Simulation summary

At the HSE06 on r2SCAN geometries level, Mg replacing Si at the C-core Frank partial of vacancy type in silicon carbide in P63mc, #186 (4H, 1/4[0001] Burgers vector, ⟨11-20⟩ line, (0001) fault, lowest core configuration found, one defect per 12.3 Å of dislocation line) (remark: not checked against measurements) shows an ε(0/-1) − E_VBM in the bulk of 0.67 eV and an ε(-1/-2) − E_VBM in the bulk of 1.15 eV.

At the DFT-r2SCAN level, interstitial H at the As core of the vacancy-type Frank partial dislocation in gallium arsenide in F-43m, #216 (b = 1/3⟨111⟩, line direction ⟨110⟩, stacking fault on (111), lowest-energy core structure found, one defect per 16.0 Å of dislocation line) (remark: not checked against measurements; includes the potential of a charged line, which depends on the cell) shows a core-site defect level (+1/-1) above bulk Ev of 0.54 eV.

According to HSE06 on r2SCAN geometries, Na on Cd's site at the Te core of the Frank partial of interstitial type in CdTe in F-43m (Burgers vector 1/3⟨111⟩, line along ⟨110⟩, fault plane (111), lowest core structure found, one defect per 18.5 Å of line) (remark: not checked against measurements; includes the potential of a charged line, which depends on the cell) has a core-site defect level (+1/-1) above bulk Ev of 0.69 eV.

According to DFT-r2SCAN, interstitial Ge at the Lomer edge dislocation in Si in Fd-3m (Burgers vector 1/2⟨110⟩, line along ⟨110⟩, glide plane (001), core structure: 5/7 ring, one defect per 15.4 Å of line) (remark: not checked against measurements; the crystal between the cell's cores is strongly sheared) has a core-site defect level (0/-1) above bulk Ev of 0.41 eV and an ε(+2/0) − E_VBM in the bulk of 0.42 eV.

According to HSE06 on r2SCAN geometries, antimony on the aluminum sublattice at the Al-core 30° Shockley partial dislocation in aluminum antimonide in F-43m, #216 (Burgers vector 1/6⟨112⟩, line along ⟨110⟩, glide plane (111), core structure: glide set, with its core atoms paired along the line, one defect per 17.5 Å of line) (remark: not checked against measurements; includes the potential of a charged line, which depends on the cell) has a core-site defect level (+2/+1) above bulk Ev of 0.87 eV and a core-site defect level (+1/0) above bulk Ev of 1.13 eV.